First-principles data

With r2SCAN+rVV10, we obtain for a free-standing (111) film of 5 cation layers cut from polar orthorhombic (Pca21) Hf0.5Zr0.5O2 (polar axis c, Hf and Zr in alternate planes, with 3 NH3 taken up on each face per 45 Å² cell) (remark: not checked against measurements) a layer-averaged bond length for cation layer 1 (layer 1 at the positive polar face) of 2.136 Å, a layer-averaged bond length for cation layer 2 (layer 1 at the positive polar face) of 2.133 Å, a layer-averaged bond length for cation layer 3 (layer 1 at the positive polar face) of 2.133 Å, a layer-averaged bond length for cation layer 4 (layer 1 at the positive polar face) of 2.134 Å and a layer-averaged bond length for cation layer 5 (layer 1 at the positive polar face) of 2.146 Å.